{"compound": "Al2La", "space_group": "Fd-3m, #227", "system": "0.2 at.% excess Al", "method": "PBEsol + dilute-defect thermodynamics", "remark": "the same calculation in r2SCAN missed its lab check on diffusion in compounds", "effective activation energy for Al vacancy-mediated diffusion at 300 °C (formation + migration) [eV]": 2.83, "effective activation energy for La vacancy-mediated diffusion at 300 °C (formation + migration) [eV]": 1.18, "Arrhenius activation energy of Al antisite-vacancy pair diffusion at 300 °C, including defect formation and migration [eV]": 1.77, "Arrhenius activation energy of La antisite-vacancy pair diffusion at 300 °C, including defect formation and migration [eV]": 6.27, "effective diffusion activation energy at 300 °C, divacancy mechanism, including formation and migration terms [eV]": 3.08, "Ea = E_f + Em for diffusion by the Al interstitial mechanism at 300 °C, effective value [eV]": 2.93}
{"compound": "C–N bond scission in CN* to give C* + N* on the Ru(0001) surface precovered with 3.9 CN/nm²", "system": "1.02 nm² cell", "method": "harmonic transition-state theory on RPBE//rev-vdW-DF2", "log10 of the forward rate constant in s⁻¹ at 200 °C": -4.7, "log10 of the forward rate constant in s⁻¹ at 300 °C": -1.7, "log10 of the forward rate constant in s⁻¹ at 400 °C": 0.3, "log10 of the site-normalized backward rate constant in s⁻¹ at unit coverages, 300 °C": -3.4}
{"compound": "product complex for HF + Si(OCH3)(OSiH3)3 → CH3OH + SiF(OSiH3)3 in the gas phase", "system": "singlet; second reactant: a molecular model of a methoxy group; surface modeled: silica", "method": "ωB97X-D3(BJ)", "distance between the H and F atoms whose bond is broken in the reaction [Å]": 2.27, "Mayer bond index of the H-F bond that the reaction cleaves": 0.00, "distance between the Si and O atoms whose bond is broken in the reaction [Å]": 3.01, "Mayer bond index of the Si-O bond that the reaction cleaves": 0.03, "r(H–O) for the bond made in the reaction [Å]": 0.96, "MBO(H–O) for the bond formed during the reaction": 0.96}
{"compound": "amorphous In-Ga-Zn oxide (In:Ga:Zn = 3:1:2)", "system": "O atom (neighbours In at 2.03 Å (which has 5 O), In at 2.05 Å (6 O), In at 2.08 Å (6 O)), defect-free, quenched sample 3, 1 eV broadening, energy scale calibrated to ZnO's measured peak", "method": "LAK with a full core hole on r2SCAN geometries", "remark": "such values missed their lab check; a learned potential made the glass", "O K-edge XANES onset energy at σ = 0.25 Mb [eV]": 531.72, "O K-edge XAS intensity-weighted average energy (IWAE, 528–548 eV) [eV]": 538.40, "oxygen K-edge absorption peak energy (1st of 3 peaks) [eV]": 533.7, "O K-edge XAS peak position (peak 2 of 3) [eV]": 539.0, "photon energy at the 3rd of 3 O K-edge absorption maxima [eV]": 544.8}